Calculated properties

4H-silicon carbide, Mn_Si, 4H polytype, charge -2, spin 5/2, on the hexagonal site of Si, about C3v symmetry, nucleus: C with 3 Si at 1.81 to 1.82 Å and 1 Mn at 2.07 Å, 2.07 Å from the atom with the most spin, mean of 3 alike
functional: DD-PBE0 on HSE06 geometries
A_iso(¹³C): -5.76 MHz
¹³C anisotropic hyperfine parameter b (A∥ = a + 2b): 1.20 MHz
atomic spin population (Voronoi partitioning): 0.053 electrons

diamond (carbon), O_C, charge -1, spin 1/2, about Cs symmetry, nucleus: C with 3 C at 1.46 to 1.48 Å, 2.94 Å from the atom with the most spin
functional: r2SCAN on HSE06 geometries
remark: in a test radical the isotropic part was over 25% off the all-electron value
A_iso(¹³C): 76.4 MHz
¹³C anisotropic hyperfine parameter b (A∥ = a + 2b): 23.0 MHz